Calculated properties

Task: estimate the transition-state theory on optB88-vdW//r2SCAN+rVV10 (no better than guessing on published processes) result for the initial uptake of bis(ethylcyclopentadienyl)ruthenium with no inhibitor on amorphous MoO3 with 4.1 OH per nm² (a model of molybdenum's native oxide) versus methylated amorphous SiO2 (a model of SiOCH), with 2.8 Si-CH3 and 1.4 OH per nm² (p_precursor = 10 Pa) (remark: r2SCAN+rVV10 missed its lab check on sticking probabilities; first steps on ideal surfaces, not a film's selectivity; one patch of a glass that a learned potential made; the slab may have a lower form; this approach missed its lab check on selectivity; uptake on SiOCH may be too high).
Answer: decades of uptake selectivity, oxidised Mo over SiOCH, at 350 °C 9.2